Relaxed structures from a DFT study of the etch step (*Ge)2Ge(OH)2 + H2O(g) + NH3(g) → (*Ge)Ge(OH)3 + *GeH + NH3(g) (H2O breaking the Ge-Ge back bond, with NH3 as the proton's relay; once the site has reacted with 1 H2O) on Ge(111), with one H on each top Ge atom

They can include metastable forms, forms that only their symmetry keeps from distorting, and reference structures, such as a clean host or a free molecule. Many lattices were held, and may come from another functional. Learned potentials proposed many of the starting structures, and made any amorphous part.

A slab (54 Ge, 25 H, 1 N and 3 O atoms), relaxed in r2SCAN+rVV10 with the first 27 atoms held:
83
Lattice="11.9997 0 0 -5.9999 10.3921 0 0 0 27.5" pbc="T T F"
H 0 0 6
H 4 0 6
H 8 0 6
H -2 3.464 6
H 2 3.464 6
H 6 3.464 6
H -4 6.928 6
H 0 6.928 6
H 4 6.928 6
Ge 0 0 7.541
Ge 4 0 7.541
Ge 8 0 7.541
Ge -2 3.464 7.541
Ge 2 3.464 7.541
Ge 6 3.464 7.541
Ge -4 6.928 7.541
Ge 0 6.928 7.541
Ge 4 6.928 7.541
Ge 0 2.309 8.358
Ge 4 2.309 8.358
Ge 8 2.309 8.358
Ge -2 5.773 8.358
Ge 2 5.773 8.358
Ge 6 5.773 8.358
Ge -4 9.237 8.358
Ge 0 9.237 8.358
Ge 4 9.237 8.358
Ge -0.001 2.318 10.793
Ge 4.004 2.259 10.757
Ge 8 2.318 10.79
Ge -2 5.775 10.795
Ge 2.01 5.78 10.806
Ge 5.989 5.775 10.801
Ge -4.03 9.214 10.808
Ge 0.04 9.209 10.811
Ge 3.999 9.241 10.809
Ge 3.999 4.554 11.535
Ge 1.998 1.144 11.585
Ge 6.01 1.14 11.582
Ge 10 1.165 11.612
Ge 0.007 4.628 11.617
Ge 7.996 4.626 11.614
Ge -1.997 8.092 11.585
Ge 2.05 8.07 11.722
Ge 5.959 8.07 11.692
Ge 4.008 4.485 13.947
Ge 2.037 1.209 14.016
Ge 6.012 1.211 14.006
Ge -1.974 8.12 14.011
Ge 10.009 1.208 14.054
Ge 0.009 4.67 14.063
Ge 8.005 4.675 14.059
H 3.944 6.008 14.226
Ge 2.106 8.097 14.217
Ge 5.941 8.111 14.167
Ge 4.028 0.036 14.797
Ge 0.053 0.073 14.777
Ge 7.986 0.071 14.814
Ge -1.993 3.516 14.839
Ge 1.997 3.49 14.833
Ge 6.021 3.493 14.836
Ge -3.976 7.003 14.807
Ge 0.012 6.986 14.834
Ge 4.058 7.365 15.764
H 0.085 0.166 16.341
H 4.034 0.019 16.353
H 7.923 0.232 16.364
H 2.05 3.439 16.382
H 5.982 3.42 16.38
H -1.99 3.499 16.392
H -0.184 6.94 16.379
H -3.906 6.959 16.367
O 5.122 6.145 16.639
H 6.055 6.389 16.599
O 2.652 6.407 16.699
H 4.673 9.438 16.803
O 4.028 8.746 17.006
H 3.141 5.759 17.226
H 1.972 7.343 17.531
H 0.837 8.707 17.643
H 2.509 8.872 17.859
N 1.664 8.296 18.067
H 1.525 8.172 19.063

A slab (54 Ge, 25 H, 1 N and 3 O atoms), relaxed in r2SCAN+rVV10 with the first 27 atoms held:
83
Lattice="11.9997 0 0 -5.9999 10.3921 0 0 0 27.5" pbc="T T F"
H 0 0 6
H 4 0 6
H 8 0 6
H -2 3.464 6
H 2 3.464 6
H 6 3.464 6
H -4 6.928 6
H 0 6.928 6
H 4 6.928 6
Ge 0 0 7.541
Ge 4 0 7.541
Ge 8 0 7.541
Ge -2 3.464 7.541
Ge 2 3.464 7.541
Ge 6 3.464 7.541
Ge -4 6.928 7.541
Ge 0 6.928 7.541
Ge 4 6.928 7.541
Ge 0 2.309 8.358
Ge 4 2.309 8.358
Ge 8 2.309 8.358
Ge -2 5.773 8.358
Ge 2 5.773 8.358
Ge 6 5.773 8.358
Ge -4 9.237 8.358
Ge 0 9.237 8.358
Ge 4 9.237 8.358
Ge 0.002 2.316 10.796
Ge 3.996 2.262 10.758
Ge 8.01 2.31 10.791
Ge 5.987 5.746 10.806
Ge -1.991 5.776 10.791
Ge 2.012 5.775 10.796
Ge -4.048 9.207 10.836
Ge 0.001 9.24 10.778
Ge 3.988 9.241 10.819
Ge 1.998 1.146 11.602
Ge 6.007 1.157 11.587
Ge 10.01 1.161 11.632
Ge 3.996 4.547 11.551
Ge 0.013 4.626 11.612
Ge 8.012 4.619 11.605
Ge -1.997 8.091 11.587
Ge 1.988 8.091 11.626
Ge 5.933 8.031 11.731
Ge 2.075 1.248 14.035
Ge 6.038 1.223 14.015
Ge 4.065 4.581 13.96
Ge 8.06 4.64 14.045
Ge -1.89 8.143 14.01
Ge 10.038 1.182 14.078
Ge 0.046 4.67 14.055
Ge 1.94 8.211 14.062
H 4.139 6.095 14.177
Ge 6.139 8.151 14.252
H 3.237 7.537 14.521
Ge 4.056 0.055 14.819
Ge -1.939 3.496 14.845
Ge 2.065 3.55 14.839
Ge 6.047 3.51 14.821
Ge -3.818 6.95 14.818
Ge 0.1 0.127 14.865
Ge 8 0.097 14.867
Ge 0.042 6.965 14.874
Ge 4.926 7.544 16.319
H 4.062 0.022 16.369
H 0.116 0.203 16.414
H 7.88 0.17 16.402
H -1.953 3.5 16.395
H 2.083 3.513 16.387
H 6.02 3.473 16.367
H -3.674 6.869 16.368
H 0.001 6.986 16.416
O 4.159 5.955 16.639
O 3.711 8.75 16.856
H 6.975 7.469 17.449
H 4.154 9.364 17.457
H 4.268 5.781 17.583
O 6.083 7.764 17.669
H 2.168 7.698 17.987
H 1.708 6.155 18.219
N 1.456 7.116 18.424
H 1.533 7.238 19.427

A slab (54 Ge, 25 H, 1 N and 3 O atoms), relaxed in r2SCAN+rVV10 with the first 27 atoms held:
83
Lattice="11.9997 0 0 -5.9999 10.3921 0 0 0 27.5" pbc="T T F"
H 0 0 6
H 4 0 6
H 8 0 6
H -2 3.464 6
H 2 3.464 6
H 6 3.464 6
H -4 6.928 6
H 0 6.928 6
H 4 6.928 6
Ge 0 0 7.541
Ge 4 0 7.541
Ge 8 0 7.541
Ge -2 3.464 7.541
Ge 2 3.464 7.541
Ge 6 3.464 7.541
Ge -4 6.928 7.541
Ge 0 6.928 7.541
Ge 4 6.928 7.541
Ge 0 2.309 8.358
Ge 4 2.309 8.358
Ge 8 2.309 8.358
Ge -2 5.773 8.358
Ge 2 5.773 8.358
Ge 6 5.773 8.358
Ge -4 9.237 8.358
Ge 0 9.237 8.358
Ge 4 9.237 8.358
Ge 4 2.233 10.742
Ge -0.002 2.318 10.794
Ge 8.007 2.318 10.795
Ge -2 5.781 10.796
Ge 2.016 5.77 10.8
Ge 5.987 5.762 10.797
Ge -4.028 9.213 10.811
Ge 0.035 9.214 10.816
Ge 4.002 9.247 10.818
Ge 4.001 4.518 11.494
Ge 1.993 1.145 11.59
Ge 6.011 1.148 11.586
Ge 10.005 1.168 11.637
Ge 0.006 4.631 11.607
Ge 8 4.63 11.616
Ge -1.996 8.093 11.61
Ge 2.043 8.068 11.704
Ge 5.967 8.064 11.685
Ge 4.013 4.565 13.894
H 3.995 6.111 13.922
Ge 2.028 1.253 14.02
Ge 5.984 1.26 14.011
Ge -0.003 4.68 14.05
Ge -2 8.149 14.048
Ge 10.007 1.208 14.085
Ge 8.007 4.683 14.062
Ge 1.985 8.176 14.186
Ge 6.037 8.186 14.154
Ge 4.012 0.079 14.815
Ge 7.949 0.134 14.849
Ge -1.995 3.524 14.85
Ge 2.018 3.557 14.808
Ge 5.994 3.554 14.83
Ge 0.063 0.128 14.858
Ge -3.973 6.985 14.878
Ge -0.025 6.981 14.866
Ge 4.031 7.589 15.44
H 4.019 0.075 16.369
H 0.139 0.193 16.403
H 7.871 0.252 16.388
H -1.983 3.53 16.401
H 2.083 3.527 16.356
H 5.927 3.519 16.372
O 4.248 6.118 16.42
H -0.108 6.924 16.414
H -3.919 6.953 16.426
O 3.92 8.865 16.753
H 3.507 6.032 17.078
H 4.57 8.646 17.434
H 1.47 5.372 17.769
H 2.146 8.914 17.855
H 0.514 8.884 18.023
O 2.174 5.928 18.117
H 1.77 6.832 18.258
N 1.381 8.529 18.413
H 1.463 8.909 19.35

A slab (54 Ge, 25 H, 1 N and 3 O atoms), relaxed in r2SCAN+rVV10 with the first 27 atoms held:
83
Lattice="11.9997 0 0 -5.9999 10.3921 0 0 0 27.5" pbc="T T F"
H 0 0 6
H 4 0 6
H 8 0 6
H -2 3.464 6
H 2 3.464 6
H 6 3.464 6
H -4 6.928 6
H 0 6.928 6
H 4 6.928 6
Ge 0 0 7.541
Ge 4 0 7.541
Ge 8 0 7.541
Ge -2 3.464 7.541
Ge 2 3.464 7.541
Ge 6 3.464 7.541
Ge -4 6.928 7.541
Ge 0 6.928 7.541
Ge 4 6.928 7.541
Ge 0 2.309 8.358
Ge 4 2.309 8.358
Ge 8 2.309 8.358
Ge -2 5.773 8.358
Ge 2 5.773 8.358
Ge 6 5.773 8.358
Ge -4 9.237 8.358
Ge 0 9.237 8.358
Ge 4 9.237 8.358
Ge 3.998 2.231 10.74
Ge -0.003 2.322 10.795
Ge 8.005 2.323 10.793
Ge -1.996 5.782 10.796
Ge 2.017 5.768 10.8
Ge 5.985 5.757 10.797
Ge -4.031 9.21 10.815
Ge 0.035 9.215 10.815
Ge 3.998 9.244 10.817
Ge 4 4.513 11.497
Ge 1.991 1.144 11.589
Ge 6.011 1.148 11.585
Ge 10.002 1.169 11.626
Ge 0.008 4.634 11.619
Ge 8.003 4.635 11.617
Ge -1.996 8.094 11.609
Ge 2.041 8.065 11.701
Ge 5.961 8.058 11.687
Ge 4.02 4.57 13.896
H 4.037 6.116 13.898
Ge 2.052 1.275 14.019
Ge 5.995 1.258 14.01
Ge -1.988 8.146 14.047
Ge 10.001 1.214 14.071
Ge 0.007 4.687 14.065
Ge 8.015 4.684 14.063
Ge 1.999 8.167 14.181
Ge 6.041 8.174 14.163
Ge 0.074 0.137 14.808
Ge 4.021 0.075 14.812
Ge 7.955 0.121 14.847
Ge 2.029 3.572 14.831
Ge 6.003 3.552 14.824
Ge -1.987 3.526 14.85
Ge -3.959 6.984 14.883
Ge -0.013 6.988 14.88
Ge 4.034 7.59 15.468
H 4.024 0.076 16.366
H 0.112 0.187 16.37
H 7.883 0.241 16.388
H -1.988 3.515 16.401
H 2.101 3.531 16.372
H 5.937 3.517 16.367
O 4.105 6.065 16.377
H -0.09 6.949 16.426
H -3.909 6.954 16.432
O 3.929 8.794 16.839
H 4.686 9.393 16.864
H 3.389 6.028 17.063
H 2.31 8.885 18.01
O 2.021 5.904 18.085
H 0.67 8.919 18.111
H 1.763 6.837 18.347
N 1.507 8.542 18.542
H 2.22 5.443 18.904
H 1.566 8.935 19.474

A slab (54 Ge, 25 H, 1 N and 3 O atoms), relaxed in r2SCAN+rVV10 with the first 27 atoms held:
83
Lattice="11.9997 0 0 -5.9999 10.3921 0 0 0 27.5" pbc="T T F"
H 0 0 6
H 4 0 6
H 8 0 6
H -2 3.464 6
H 2 3.464 6
H 6 3.464 6
H -4 6.928 6
H 0 6.928 6
H 4 6.928 6
Ge 0 0 7.541
Ge 4 0 7.541
Ge 8 0 7.541
Ge -2 3.464 7.541
Ge 2 3.464 7.541
Ge 6 3.464 7.541
Ge -4 6.928 7.541
Ge 0 6.928 7.541
Ge 4 6.928 7.541
Ge 0 2.309 8.358
Ge 4 2.309 8.358
Ge 8 2.309 8.358
Ge -2 5.773 8.358
Ge 2 5.773 8.358
Ge 6 5.773 8.358
Ge -4 9.237 8.358
Ge 0 9.237 8.358
Ge 4 9.237 8.358
Ge 4.001 2.232 10.741
Ge -0.005 2.32 10.795
Ge 8.007 2.317 10.795
Ge -1.997 5.784 10.795
Ge 2.015 5.765 10.798
Ge 5.987 5.766 10.8
Ge -4.033 9.212 10.815
Ge 0.032 9.214 10.811
Ge 4.002 9.247 10.818
Ge 4.003 4.517 11.494
Ge 1.992 1.147 11.586
Ge 6.013 1.146 11.592
Ge 10.002 1.168 11.639
Ge 0.004 4.633 11.616
Ge 8.001 4.631 11.609
Ge -1.998 8.095 11.609
Ge 2.039 8.066 11.683
Ge 5.963 8.065 11.705
Ge 4.004 4.561 13.894
H 4.036 6.106 13.92
Ge 5.981 1.246 14.022
Ge 2.023 1.264 14.011
Ge -1.99 8.148 14.047
Ge 10.002 1.206 14.088
Ge 0.002 4.684 14.062
Ge 8.013 4.677 14.051
Ge 1.976 8.177 14.154
Ge 6.029 8.178 14.186
Ge 3.996 0.078 14.814
Ge -1.992 3.522 14.849
Ge 5.996 3.549 14.81
Ge 2.019 3.559 14.83
Ge 0.063 0.135 14.854
Ge 7.949 0.12 14.855
Ge -3.961 6.978 14.867
Ge -0.016 6.985 14.878
Ge 3.985 7.591 15.439
H 3.993 0.073 16.367
H 7.872 0.189 16.399
H 0.145 0.252 16.393
H -2.003 3.53 16.4
H 2.087 3.525 16.371
H 5.932 3.524 16.358
O 3.78 6.122 16.419
H -3.872 6.93 16.415
H -0.064 6.954 16.426
O 4.09 8.884 16.736
H 4.529 6.032 17.068
H 3.397 8.723 17.388
H 6.593 5.394 17.752
H 5.823 8.923 17.874
O 5.871 5.927 18.097
H -4.545 8.931 18.057
H 6.249 6.842 18.247
N 6.594 8.543 18.427
H 6.493 8.888 19.375

A slab (54 Ge, 25 H, 1 N and 3 O atoms), relaxed in r2SCAN+rVV10 with the first 27 atoms held:
83
Lattice="11.9997 0 0 -5.9999 10.3921 0 0 0 27.5" pbc="T T F"
H 0 0 6
H 4 0 6
H 8 0 6
H -2 3.464 6
H 2 3.464 6
H 6 3.464 6
H -4 6.928 6
H 0 6.928 6
H 4 6.928 6
Ge 0 0 7.541
Ge 4 0 7.541
Ge 8 0 7.541
Ge -2 3.464 7.541
Ge 2 3.464 7.541
Ge 6 3.464 7.541
Ge -4 6.928 7.541
Ge 0 6.928 7.541
Ge 4 6.928 7.541
Ge 0 2.309 8.358
Ge 4 2.309 8.358
Ge 8 2.309 8.358
Ge -2 5.773 8.358
Ge 2 5.773 8.358
Ge 6 5.773 8.358
Ge -4 9.237 8.358
Ge 0 9.237 8.358
Ge 4 9.237 8.358
Ge 4.001 2.232 10.742
Ge 0 2.326 10.796
Ge 8.005 2.325 10.792
Ge -1.996 5.783 10.797
Ge 2.015 5.767 10.799
Ge 5.985 5.761 10.797
Ge -4.031 9.212 10.815
Ge 0.033 9.215 10.814
Ge 3.999 9.244 10.815
Ge 4 4.516 11.493
Ge 1.993 1.147 11.59
Ge 6.015 1.148 11.586
Ge 10.002 1.17 11.615
Ge 0.007 4.637 11.626
Ge 8.002 4.637 11.617
Ge -1.997 8.096 11.609
Ge 2.04 8.065 11.694
Ge 5.961 8.061 11.692
Ge 4.017 4.577 13.893
H 4.037 6.123 13.896
Ge 2.051 1.281 14.019
Ge 5.987 1.266 14.013
Ge -1.989 8.151 14.047
Ge 10.001 1.217 14.056
Ge 0.003 4.696 14.074
Ge 8.014 4.69 14.063
Ge 1.998 8.166 14.172
Ge 6.039 8.176 14.168
Ge 0.074 0.14 14.805
Ge 4.017 0.079 14.817
Ge 7.951 0.122 14.83
Ge -1.991 3.525 14.847
Ge 2.028 3.577 14.83
Ge 5.999 3.562 14.823
Ge -3.959 6.99 14.886
Ge -0.016 6.999 14.888
Ge 4.03 7.594 15.476
H 4.024 0.076 16.369
H 0.096 0.204 16.363
H 7.909 0.216 16.378
H -1.997 3.5 16.398
H 2.109 3.524 16.371
H 5.93 3.527 16.366
O 4.09 6.066 16.373
H -3.907 6.956 16.434
H -0.089 6.974 16.433
H 4.322 9.606 16.696
O 3.975 8.73 16.904
H 3.357 6.012 17.039
O 1.969 5.867 18.026
H 2.411 8.787 18.125
H 1.773 6.783 18.384
H 0.798 8.945 18.427
N 1.644 8.474 18.727
H 2.089 5.302 18.794
H 1.847 8.79 19.669

A slab (54 Ge, 22 H and 3 O atoms), relaxed in r2SCAN+rVV10 with the first 27 atoms held:
79
Lattice="11.9997 0 0 -5.9999 10.3921 0 0 0 27.5" pbc="T T F"
H 0 0 6
H 4 0 6
H 8 0 6
H -2 3.464 6
H 2 3.464 6
H 6 3.464 6
H -4 6.928 6
H 0 6.928 6
H 4 6.928 6
Ge 0 0 7.541
Ge 4 0 7.541
Ge 8 0 7.541
Ge -2 3.464 7.541
Ge 2 3.464 7.541
Ge 6 3.464 7.541
Ge -4 6.928 7.541
Ge 0 6.928 7.541
Ge 4 6.928 7.541
Ge 0 2.309 8.358
Ge 4 2.309 8.358
Ge 8 2.309 8.358
Ge -2 5.773 8.358
Ge 2 5.773 8.358
Ge 6 5.773 8.358
Ge -4 9.237 8.358
Ge 0 9.237 8.358
Ge 4 9.237 8.358
Ge 0.001 2.316 10.797
Ge 3.994 2.26 10.756
Ge 8.011 2.312 10.79
Ge 5.984 5.748 10.805
Ge -1.991 5.777 10.792
Ge 2.011 5.776 10.796
Ge -4.051 9.205 10.837
Ge -0.003 9.241 10.778
Ge 3.988 9.241 10.82
Ge 3.995 4.545 11.548
Ge 1.996 1.144 11.6
Ge 6.007 1.159 11.583
Ge 10.008 1.161 11.636
Ge 0.014 4.628 11.614
Ge 8.011 4.622 11.603
Ge -1.999 8.092 11.592
Ge 1.984 8.093 11.623
Ge 5.93 8.031 11.738
Ge 2.074 1.246 14.031
Ge 6.042 1.223 14.008
Ge 4.071 4.58 13.956
Ge 8.057 4.643 14.041
Ge -1.898 8.14 14.019
Ge 10.04 1.183 14.082
Ge 0.05 4.66 14.058
Ge 1.949 8.216 14.058
H 4.15 6.095 14.16
Ge 6.126 8.152 14.259
H 3.243 7.529 14.503
Ge 4.059 0.058 14.811
Ge -1.943 3.499 14.845
Ge 2.073 3.546 14.839
Ge 6.05 3.508 14.82
Ge -3.832 6.952 14.824
Ge 0.102 0.127 14.87
Ge 8.001 0.098 14.868
Ge 0.05 6.963 14.857
Ge 4.901 7.551 16.322
H 4.059 0.039 16.361
H 0.118 0.207 16.418
H 7.869 0.179 16.4
H -1.962 3.509 16.395
H 2.091 3.509 16.385
H 6.024 3.468 16.365
H -3.696 6.867 16.375
H 0.001 6.969 16.403
O 4.184 5.935 16.607
O 3.664 8.737 16.828
H 6.934 7.475 17.477
H 4.048 9.286 17.523
H 4.184 5.782 17.561
O 6.047 7.8 17.677
